Calculated properties

Calculations on BaMgAl (space group I4/mmm) (-1% uniaxial strain along [110]) with HSE06 yield a lowest zone-center optical phonon frequency (negative if imaginary) of 69.20 cm-1.

Calculations on HfNb2TaC4 (space group P2/m) with HSEsol yield an electronic density of states near the Fermi level (within about 0.2 eV) of 0.262 states/eV per atom.

Calculations on Al5As3GaSb3 (space group P3m1) with PET-OMAD-S (machine-learned potential) yield a K_0 of 56 GPa.

With HSE06, we obtain for CaO6Sn2Sr (space group Imm2) a mean atomic volume of 13 Å3/atom.

Calculations on Cl6In2Zr (space group P-3m1) with rVV10 yield a C13 of 11.59 GPa, a C33 of 34.70 GPa, a C44 of 1.03 GPa and an isotropic Poisson ratio (VRH) of 0.393.

With WC, we obtain for CaTe6Zn5 (space group P3m1) a harmonic average of the effective mass of holes over crystal directions of 0.347 m0.

With r2SCAN, we obtain for LiNiRhSc (space group F-43m) (remark: without LO-TO splitting) a highest phonon wavenumber at q = 0 (without LO–TO splitting) of 416 cm-1.

With r2SCAN, we obtain for CaCdH6Ru (space group Cm) (remark: doubtful) a harmonic average of the effective mass of holes over crystal directions of 8.206 m0.

With PBEsol, we obtain for Ge2Lu2O7 (space group C2/m) a conduction-band effective mass of 0.40 m0.

Calculations on Cu2GeHgSe2Te2 (space group Fmm2) with PBEsol yield a Debye characteristic temperature from elastic data of 205.7 K.

With MEAM (force field), we obtain for MnFe2Ni (space group I4/mmm) (+2% biaxial strain in the (001) plane, other dimensions held) an energy difference ΔE with respect to the unstrained lattice of 9.433 meV/atom and a mean in-plane stress σ_∥ (positive = tensile) of 6.080 GPa.

Calculations on ordered MgS0.5Te0.5 (space group P3m1) with HSE06 yield a mean atomic volume of 28 Å3/atom.

Calculations on CaLi2Na2P2 (space group R-3m) (using the Na2Li2SrP2 cell parameters) with DD-RSH-CAM+SOC yield a calculated band gap E_g of 1.8 eV.

Calculations on CaO2 (space group C2/c) (+3% uniaxial strain along [010], other dimensions held) with HSE06 yield a calculated band gap E_g of 5.3 eV.

Calculations on BiSb3Se4Te2 (space group Cm) with optB88-vdW (remark: doubtful: it includes the strain energy of another functional's geometry) yield an enthalpy of formation of -0.3 eV per atom.

Calculations on FeScF6 (space group R-3) with PBEsol yield a K_0 of 13 GPa.

With GFN1-xTB (tight binding), we obtain for ordered Sn0.375Ge0.25Si0.375 (space group P3m1) (at a pressure of 1.5 GPa) a mean atomic volume of 26 Å3/atom.

With PBEsol, we obtain for CInTaTi (space group P-6m2) a lowest zone-center optical phonon frequency (negative if imaginary) of 62.79 cm-1, a basal-plane resistivity due to electron-phonon scattering at room temperature of 20.84 μΩ cm, a ρ_c (phonon-limited, 300 K) of 41.49 μΩ cm, an electron-phonon coupling parameter of 0.236 and an electronic mean free path at room temperature of 11.13 nm.

With HSE06, we obtain for Bi2LaNaO6 (space group R3) a mean atomic volume of 15 Å3/atom.

Calculations on AlSe3Sn (space group P-31m) with LDA yield an enthalpy of formation of -0.5 eV per atom.

Calculations on Al7Cu2 (space group P-31m) with EAM (force field) (remark: without LO-TO splitting) yield a highest phonon wavenumber at q = 0 (without LO–TO splitting) of 283 cm-1.

With PBEsol, we obtain for HfMnNb2 (space group Immm) a lowest zone-center optical phonon frequency (negative if imaginary) of 118.5 cm-1.

With LDA, we obtain for La3OSc (space group Pm-3m) a mean atomic volume of 25 Å3/atom.

Calculations on Hg2SSe3Zn2 (space group R3m) with MACE-MPA-0 (machine-learned potential) yield a C44 of 13.45 GPa, an isotropic Poisson ratio (VRH) of 0.345, a speed of sound (longitudinal, polycrystalline) of 3.314 km s⁻¹, a S-wave velocity of the polycrystalline material of 1.611 km s⁻¹ and a Debye characteristic temperature from elastic data of 181.4 K.